Calculated properties

According to r2SCAN meta-GGA, an In atom (bonded to 6 O; to 5 O without the defect; 3.59 Å from the defect) at interstitial H (charge -1; as a hydroxyl; nearest metals Ga at 2.4 Å, Zn at 2.5 Å, Ga at 2.5 Å, Zn at 2.7 Å and Zn at 2.8 Å) in amorphous InGaZnO4 generated with a cooling rate of 3 K/ps (remark: such values missed their lab check, which had only other elements; a learned potential made the glass; it may ionize in a larger cell; metals trap two of the electrons, and in HSE06 such forms are almost never as stable as charge +1; includes a lasting rearrangement of the glass) has a quadrupole coupling constant C_Q of ¹¹⁵In of -353 MHz and an electric-field-gradient (EFG) asymmetry η of 0.56.